Computed values

PBEsol+DMFT run on MnFe2Ni (P-6m2), (11-20) surface, 4.9 Å film (remark: doubtful: the cells may differ in a second way, such as a distortion that only some of them made, so their differences needn't come from the stated change) finished: largest long-lived d-shell local moment in the paramagnetic state = 3.904 μB, largest equal-time local magnetic moment of any d shell = 3.994 μB
rVV10 run on CuMnBr6 (C2/m), Fe_Cu, 1 of 4 replaced (remark: doubtful: the cells may differ in a second way, such as a distortion that only some of them made, so their differences needn't come from the stated change) finished: DOS near EF (about ±0.4 eV) = 0.533 states/eV per atom, spin polarisation near the Fermi level = 20.47 %
DFT-PBEsol run on Cr3CAs (Cmcm), neutral Cr-on-As antisite, 30-atom cell (remark: not the ground state) finished: DOS near EF (about ±0.4 eV) = 0.965 states/eV per atom, spin polarisation near the Fermi level = 3.00 %, total magnetization of the cell = 3.378 μB, highest spin magnetic moment among all atomic sites = 0.847 μB
PET-OMat-S (machine-learned potential) run on chalcopyrite CdGeAs2, Si_As, 1 of 16 replaced finished: ΔE_sub = 0.87 eV
DFT-PBEsol run on Cs2RbCr3Se6 (Cm) (remark: doubtful: two programs disagree under PBEsol) finished: harmonic mean of the directional hole effective masses = 1.613 m₀
r²SCAN+rVV10 run on MnSe (Pmm2), Ga substituting for Mn (7-fold site), 1 in 12 finished: total magnetization of the cell = 4.019 μB, highest spin magnetic moment among all atomic sites = 4.403 μB
DFT-PBEsol run on RbK2SbBr6 (R3), O_Br (site 2 of 2), 1 of 18 replaced finished: mean nearest-neighbor distance dNN of the dopant site = 1.864 angstrom, volume change per atom = -2.057 %
SevenNet-0 (machine-learned potential) run on Ni3B (I-4), (100) slab, film thickness 8.3 Å finished: surface energy per unit area = 1.98 J/m²
r²SCAN0 run on CaAuP (P63/mmc), As_P, 1 of 8 replaced finished: theoretical maximum bandgap in the neighbourhood of the Fermi energy = 0.436 eV, theoretical energy gap between occupied and unoccupied states = 0.436 eV
OFR2 run on HfTa2MoC3 (R3m) finished: DOS near EF (about ±0.2 eV) = 0.201 states/eV per atom
HISS run on HfSnSSe3, neutral S-on-Sn antisite in a sheet, 24-atom cell (remark: doubtful) finished: CBM depth below vacuum = 5.15 eV
DFT (r2SCAN) run on MgMnAu2 (Fm-3m), (110) slab, film thickness 9.0 Å finished: spin polarisation near the Fermi level = -18.53 %, highest spin magnetic moment among all atomic sites = 4.466 μB
DFT (r2SCAN) run on Hf4InC2Sb (P-6m2) finished: atomic volume = 17.5 A^3/atom
DFT-PBEsol run on ScPt2Zn2Ga2 (R-3m) finished: C33 = 222.2 GPa, C44 = 22.86 GPa, ν_VRH = 0.394, aggregate compressional wave velocity VP = 4.108 km/s, transverse wave speed cT in a polycrystalline solid = 1.717 km/s, Debye temperature from elastic constants = 229.3 K
DFT (r2SCAN) run on PbSnSSe (R-3m), Ge substituting for Sn, 1 in 8 finished: avg. dopant–NN distance (6 neighbors) = 2.892 angstrom
hybrid DFT (HSE06) run on Tl2ZrSe3 (P21/m) finished: atomic volume = 29.3 A^3/atom
DFT-PBEsol run on CsMnBiCl6 (P312) finished: formation energy from the elements = -1.32 eV/atom
DFT-PBEsol run on NaSmSe2 (R-3m) finished: DOS near EF (about ±0.2 eV) = 2.310 states/eV per atom, average vF = 0.538 10⁵ m/s, spin polarisation near the Fermi level = 99.97 %, highest spin magnetic moment among all atomic sites = 5.305 μB
SG4 run on BaIrGa2 (P63/mmc), (10-10) slab, film thickness 7.4 Å finished: work function = 3.29 eV
DFT-PBEsol run on Fe5Co4 (I4/mmm), (110) slab, film thickness 17.8 Å finished: theoretical Eg = 0.00 eV
hybrid DFT (HSE06) run on Pb3TiSn2O9 (P3m1), Bi_Pb (site 3 of 3), 1 of 6 replaced finished: theoretical maximum bandgap in the neighbourhood of the Fermi energy = 3.318 eV, theoretical energy gap between occupied and unoccupied states = 0.000 eV
optB88-vdW run on Zr3PdCu2Al3 (P31m) finished: DOS near EF (about ±0.4 eV) = 0.577 states/eV per atom
rev-vdW-DF2 run on ordered HfS0.4Se1.2Te0.4 (P3m1), As_Te (site 1 of 2), 1 of 6 replaced (remark: doubtful: it includes the strain energy of another functional's geometry) finished: ΔE_sub = 0.93 eV
DFT (r2SCAN) run on KScRu2O6 (Imm2), (100) slab, film thickness 5.6 Å finished: highest spin magnetic moment among all atomic sites = 1.105 μB